Simulation summary

| crystal | system | functional | remark | IIR per cell (E ⊥ surface) [km/mol] |
|---|---|---|---|---|
| α-cristobalite SiO2(101) with 4.9 single silanols per nm² | band of the bend of OH bonded to Si (the lower in wavenumber of 2 such; 2 modes per cell) at the reacting site after the step O-HfCl3* + N2H4 → O-HfCl2(NHNH2)* + HCl (earlier: HfCl4 binds at O-H and loses Cl as HCl), 1.6 nm² cell | r²SCAN+rVV10 | not checked against measurements; the product may have lower forms; less sure, as it couples to atoms that were held | 67 |